Calculated properties

a polar o-phase (Pca21) Hf0.5Zr0.5O2 (101) film with 8 layers of metal ions and vacuum on both sides (c-axis polarization, plane-by-plane Hf/Zr alternation, 1×2 surface supercell, 1 extra O²⁻ on the positive surface and as many missing from the negative surface per 74 Å²) was studied in PBEsol on r2SCAN+rVV10 geometries (remark: not checked against measurements), where its surface energy (mean of both faces) equals 1.70 J/m², its relative energy with the bulk monoclinic (P21/c) phase set to zero equals 543.1 meV per cation, its ΔE_bulk of the parent phase relative to the m-phase (P21/c) equals 55.2 meV per cation and its vacuum level (VL) offset of the +P face with respect to the −P face equals 0.62 eV.